Calculated properties

With r2SCAN, we obtain for V2Ca3O8 (space group C2/m, #12) an a of 9.828 Å, a lattice parameter b of 5.497 Å and a length of lattice vector c of 6.834 Å.